Simulation summary

Fe3RhN (Pm-3m), -0.8% biaxial strain in the (111) plane | DFT (PBE) (remark: doubtful) | elastic strain energy: 1.260 meV atom⁻¹ | mean biaxial stress (tension positive): -2.256 GPa
rock-salt silver monofluoride (Fm-3m), -1.2% uniaxial strain along [001] | DFT (PBEsol) | calculated E_gap: 0.00 eV; vs experiment: unstrained AgF (Fm-3m): band gap = 2.8 eV
CrZrN2 (P4/mmm) | PET-OMat-S (machine-learned potential) (remark: without LO-TO splitting) | highest phonon wavenumber at q = 0 (without LO–TO splitting): 528 cm⁻¹
TaHfCN (P4/mmm) | PW91 | average volume per atom: 11.5 Å^3/atom
GeSn5N8 (Pm) | mBJ | electron band mass: 0.20 m0
B6N5P (R3), -3.6% biaxial strain in the (0001) plane, other dimensions held | PET-OMat-S (machine-learned potential) | elastic strain energy: 52.69 meV atom⁻¹ | mean biaxial stress (tension positive): -36.81 GPa
Al2InSbAs2 (Imm2) | mBJ | calculated minimum direct band gap: 0.981 eV
tungsten molybdenum sulfide WMoS4, 2D sheet, +2% biaxial strain in its plane | Stillinger-Weber (force field) (remark: without LO-TO splitting) | highest phonon wavenumber at q = 0 (without LO–TO splitting): 498 cm⁻¹
cesium copper iron oxide Cs2Cu3FeO4 (Ibam) | r2SCAN meta-GGA | magnetic moment: 0.50 Bohr magnetons per atom
intermetallic TiCoMoAl (F-43m), on the lattice of TiWMoAl | revTPSS | magnetic moment: 0.83 Bohr magnetons per atom
In3PAs2 (P3m1) | MACE-MPA-0 (machine-learned potential) | Hill shear modulus: 22.88 GPa | VRH Young's modulus: 60.64 GPa | elastic stiffness c11: 95.05 GPa | elastic stiffness c12: 42.33 GPa | elastic stiffness c13: 35.80 GPa | elastic stiffness c33: 102.2 GPa
sodium metaphosphate (R3m) | r2SCAN meta-GGA | calculated E_gap: 3.36 eV
C54 TiGe2 (Fddd) | SCAN | calculated E_gap: 0.00 eV; vs experiment: band gap = 0 eV (metallic, no gap)
Pb3SiSe (P3m1) | PET-OMat-S (machine-learned potential) | compression modulus: 26 GPa
Pd5In3 (Pbam) | WC (remark: doubtful: it includes the strain energy of another functional's geometry) | formation energy: -0.53 eV/atom
Th2N2BrCl (P2_1/m), -3% biaxial strain in the (001) plane | r2SCAN+rVV10 | average volume per atom: 19.4 Å^3/atom